DFT results

Calculations on Zn substituting for In (10-fold site) in BaIr2In9 (P6/mmm) (1 in 18) with HSE yield a substitution energy E_sub of 0.2 eV.
Calculations on a neutral Ni-on-Al antisite in Rh2NiAl (P4/mmm) (32-atom cell, from the pure elements) with PET-OMat-S (machine-learned potential) yield a ΔE_f of 2.8 eV.
Calculations on IrB (No. 62) with HSE yield a density of states within about 0.2 eV of the Fermi energy of 0.070 states/eV per atom.
With HSE06+D3(BJ), we obtain for a two-dimensional crystal of AsSeCl (No. 186) (1-layer-thick film) (remark: doubtful) a CBM depth below vacuum of 5.2 eV.
Calculations on LaCN₂F (No. 11) with HSE yield a theoretical band gap E_g of 4.2 eV.
Calculations on Ag₂CuAl₄ (No. 44) with r²SCAN yield a volume per atom of 16 A^3/atom.
Calculations on V substituting for Ga in rock-salt GaN (Fm-3m) (1 in 16) with r²SCAN+D3(BJ)-ATM yield a total spin magnetic moment of the cell of 1.998 μ_B and a maximum atom-resolved spin moment of 1.712 μ_B.
With HSE, we obtain for the O_F defect (site 2 of 6) in a sheet of ZnBi₂F₁₂ (with 2.78% oxygen) a theoretical HOMO-LUMO energy gap ΔE_HL of 3.883 eV, a total spin magnetic moment of the cell of 1 μ_B and a maximum atom-resolved spin moment of 0.919 μ_B.